## tetragonal CaMg4Sn3 (P4/mmm)
PET-MAD-S 1.6 (machine-learned potential) results
elastic constant C44: 8.46 GPa
Poisson's ratio (Hill): 0.324

## trigonal TiIn3Al4N8 (P3m1)
PET-OMat-S (machine-learned potential) results
elastic constant C44: 51.50 GPa
ω_max(Γ) of the simulation cell: 693.2 1/cm
energy relative to the composition-weighted average of TiAlN2 and InAlN2 in their P3m1 forms: 11.57 meV atom⁻¹
Poisson's ratio (Hill): 0.311
longitudinal sound velocity vl (polycrystalline): 6.742 km s⁻¹
aggregate shear-wave velocity VS: 3.534 km s⁻¹